First-principles data

Crystal	Symmetry	observed	Functional	ΔH_f [eV per atom]
B6PrW2	#71	-	GGA-PBE	-0.41
cadmium monoantimonide	#14	CdSb (Pbca): formation enthalpy = -14.4 kJ/mol, or -0.0746 eV/atom (298 K)	r²SCAN	-0.08
AlTe2Tl	#12	-	r2SCAN+rVV10	-0.48
B2CaCo2	#180	-	r²SCAN	-0.29